Calculated properties

Ti6CuTe2, (10-10) film, about 12 Å thick (on the ordered crystal's own axes), with Hf for the outermost Ti by DFT (r2SCAN) => density of states within about 0.2 eV of the Fermi level 0.723 states/eV per atom, spin polarisation near the Fermi level 18.14 %, largest spin moment on one atom 0.708 μB
tetragonal CrMo4V4 (space group I4/mmm) by DFT (r2SCAN) => density of states within about 0.2 eV of the Fermi level 0.724 states/eV per atom
SnPd2Ca, slab model of the (100) surface, roughly 8 angstroms thick, using the ordered phase's crystallographic axes by vdW-DF3-opt2 => density of states within about 0.2 eV of the Fermi level 0.550 states/eV per atom
orthorhombic Mn2LaSiN (space group Cmcm), (100)-oriented surface, d_slab = 3.8 Å by hybrid DFT (HSE06) (remark: not the ground state) => density of states within about 0.2 eV of the Fermi level 0.400 states/eV per atom, largest spin moment on one atom 3.187 μB
monoclinic TaHf2S4Se2 (space group C2/m), 2D form, 1-layer by r2SCAN+SOC => density of states within about 0.2 eV of the Fermi level 0.338 states/eV per atom
CaNi2Ga2 (space group P4/nmm) by DFT (r2SCAN) => density of states within about 0.2 eV of the Fermi level 0.583 states/eV per atom
tetragonal PdRhLaP2 (space group P4/nmm) by r2SCAN+SOC => density of states within about 0.2 eV of the Fermi level 0.368 states/eV per atom
RhCo4 (space group I4/mmm), (001) surface, 8.7 Å film by DFT (r2SCAN) => density of states within about 0.2 eV of the Fermi level 0.698 states/eV per atom, spin polarisation near the Fermi level -55.71 %, largest spin moment on one atom 2.066 μB
monoclinic Mo2WTa2S10 (space group Cm), 2D form, 2-layer stack by r2SCAN+D3(BJ) => density of states within about 0.2 eV of the Fermi level 0.321 states/eV per atom
tetragonal Cd4MgO5 (space group I4/m) by DFT (PBEsol) => density of states within about 0.2 eV of the Fermi level 0.128 states/eV per atom, shear modulus (Hill average) 55.16 GPa, Young's modulus (Hill average) 146.9 GPa, elastic constant C11 213.1 GPa, elastic constant C12 110.5 GPa, elastic constant C13 111.0 GPa
tetragonal Pt2GdGe2 (space group P4/nmm) by DFT (PBEsol) => density of states within about 0.2 eV of the Fermi level 0.617 states/eV per atom, spin polarisation near the Fermi level -18.78 %, largest spin moment on one atom 6.994 μB
tetragonal Th2Ge (space group I4/mcm), (101)-oriented surface, d_slab = 9.3 Å by r2SCAN+rVV10 => density of states within about 0.2 eV of the Fermi level 0.967 states/eV per atom
delta-Al3Pd2, (11-20)-oriented surface, d_slab = 4.2 Å by optB88-vdW => density of states within about 0.2 eV of the Fermi level 0.611 states/eV per atom
tetragonal GaCuY2 (space group P4/mmm), (110)-oriented surface, d_slab = 12.1 Å by DFT (r2SCAN) => density of states within about 0.2 eV of the Fermi level 0.693 states/eV per atom
rhombohedral Al4Pt2Co (space group R-3m), (0001)-oriented surface, d_slab = 13.5 Å by HSEsol+SOC (remark: doubtful: the average over energy may be far from the value at the Fermi level itself, and can even change the other way) => density of states within about 0.2 eV of the Fermi level 0.129 states/eV per atom
MgZrPtAg (space group F-43m), (110) surface, 9.3 Å film by BLYP => density of states within about 0.2 eV of the Fermi level 0.668 states/eV per atom
Sr2BiF2, (101) film, about 8 Å thick (on the ordered crystal's own axes), with H for the outermost F by DFT (PBEsol) (remark: doubtful) => density of states within about 0.2 eV of the Fermi level 0.309 states/eV per atom
Y2GeAs, slab model of the (010) surface, roughly 11 angstroms thick, using the ordered phase's crystallographic axes by optB86b-vdW => density of states within about 0.2 eV of the Fermi level 0.479 states/eV per atom
tetragonal Ti4HfN5 (space group I4/mmm), (110)-oriented surface, d_slab = 6.4 Å by AM05 => density of states within about 0.2 eV of the Fermi level 0.399 states/eV per atom
tetragonal AlMg2Ca3 (space group P4/mmm), (110)-oriented surface, d_slab = 8.1 Å by hybrid DFT (HSE06) => density of states within about 0.2 eV of the Fermi level 0.580 states/eV per atom
TaPd2 (space group I4/mmm), (001) surface, 16.7 Å film by hybrid DFT (HSE06) => density of states within about 0.2 eV of the Fermi level 0.354 states/eV per atom
AgRhTi4, slab model of the (110) surface, approx. thickness 8 Å, Ir instead of the outermost Rh by DFT (PBEsol) => density of states within about 0.2 eV of the Fermi level 1.054 states/eV per atom, spin polarisation near the Fermi level 15.94 %, largest spin moment on one atom 0.816 μB
tetragonal AlCuBaSi2 (space group I-4m2) by DFT (r2SCAN) => density of states within about 0.2 eV of the Fermi level 0.208 states/eV per atom
tetragonal Cu4Ni (space group I4/m) by DFT (r2SCAN) => density of states within about 0.2 eV of the Fermi level 0.407 states/eV per atom